First-principles data

crystal & space group & method & result \\
\hline
Ti$_5$VPd$_4$ & P4/mmm, tetragonal & r2SCAN & density of states at the Fermi energy 0.87 per eV per atom \\
CrMnAl$_{24}$ & C2/m, monoclinic & r2SCAN & stiffness coefficient c$_{11}$ 174 GPa; stiffness coefficient c$_{12}$ 40.3 GPa; stiffness coefficient c$_{13}$ 30.1 GPa; stiffness coefficient c$_{22}$ 164 GPa; stiffness coefficient c$_{23}$ 40.7 GPa; stiffness coefficient c$_{33}$ 174 GPa \\
CaLaCu & I4mm, tetragonal & r2SCAN+rVV10 & absolute value of eQV_zz/h at the lanthanum nucleus 32.7 MHz; highest nuclear quadrupole resonance frequency of lanthanum 7.00 MHz; EFG tensor eigenvalue V$_{zz}$ for Cu 0.64 ×10²¹ V/m²; Cu-site field-gradient asymmetry parameter 0.00; absolute value of eQV_zz/h at the copper nucleus 3.39 MHz; highest nuclear quadrupole resonance frequency of copper 1.69 MHz \\
K$_4$SmNp$_3$O$_{12}$ & P$\bar{1}$, triclinic & r2SCAN+U & total spin magnetization (SOC included, 4f moments excluded) 1.85 μB per formula unit \\